rev-vdW-DF2 run on bare Al(111) surface, ordered monolayer of the phosphonic acid C11H23O3P (R-PO(OH)2 → RPO3H* + ½ H2, R = undec-10-enyl), 4.15 molecules per nm², 2 per cell (remark: not checked against measurements) finished: work function of the surface without the monolayer = 4.23 eV
BEEF-vdW on rev-vdW-DF2 geometries run on bare Ir(111) surface, ordered monolayer of the carboxylic acid C9H18O2 (R-COOH → RCOO* + ½ H2, R = octyl), 4.49 molecules per nm², 2 per cell (remark: not checked against measurements) finished: work function of the surface without the monolayer = 5.72 eV